GFN1-xTB (tight binding) gives W₂MoS₅Se [Cm, monoclinic] (remark: doubtful: it relaxed to a cell whose proportions differ from the given one's by over 8%) an average electron effective mass of 0.84 m0.